DFT results

Within DFT-PBEsol, the (010) surface of monoclinic V9Ir [C2/m] (slab thickness = 4.2 Å) is found to have a work function of 4.72 eV. Within DFT-r2SCAN, a Ti_Sc center (8-fold site) in trigonal Sc3Zn2Ga [P-3m1] (on 1 of 18 sublattice sites) is found to have an energy of substitution of 0.62 eV.